Crystal & System & Theory & Remark & Result \\
\hline
Si(100)-2×1 with each dimer capped by one NH₂ and one H and all NH₂ aligned along one side of the row & etch step (*Si)2(*SiH)Si(NH2) + HF(g) + HF(g) → (*Si)2(*SiH)SiF + HF(g) + NH3(g) (HF replacing NH2, with a second HF as the proton's relay), 1.18 nm² cell & r2SCAN+rVV10 & its k-points omit Γ, so the gap may be too wide & highest occupied level of the slab (before the step, relative to vacuum) -4.54 eV; lowest unoccupied level of the slab (before the step, relative to vacuum) -3.02 eV; highest occupied level of the slab (after the step, with any gaseous product gone, relative to vacuum) -4.74 eV; lowest unoccupied level of the slab (after the step, with any gaseous product gone, relative to vacuum) -3.20 eV \\
Cl-terminated α-cristobalite SiO₂(101) (4.9 Cl nm⁻²) & etch step (*O)3SiCl + HF(g) + H2O(g) → (*O)3SiF + HCl(g) + H2O(g) (HF replacing Cl, with H2O as the proton's relay), 1.63 nm² cell & r2SCAN+rVV10 & - & highest occupied level of the slab (after the step, with any gaseous product gone, relative to vacuum) -8.61 eV; lowest unoccupied level of the slab (after the step, with any gaseous product gone, relative to vacuum) -1.82 eV; change in the cell's outward dipole (after the step, with any gaseous product gone, from the surface before the step) -0.04 e Å \\